Computed values

GaPd2Dy in #62
functional: r2SCAN meta-GGA
color coordinate L*: 77
CIELAB a*: 3
color parameter b*: 2
CIELAB chroma C*: 4

Rb4Mg3Cl10 in I4/mmm
functional: r²SCAN+rVV10
calculated E_g: 5.39 eV

SbAsS3 in #62
functional: r²SCAN+rVV10
mean Bader basin volume V_Bader of Sb: 22.8 Å^3
mean Bader basin volume V_Bader of As: 16.5 Å^3
mean Bader basin volume V_Bader of S: 26.3 Å^3

SrCa3Pt2 in Pmc21
functional: r2SCAN meta-GGA
mean imaginary dielectric constant ε₂ due to interband transitions at wavelengths of 800 to 2500 nm: 32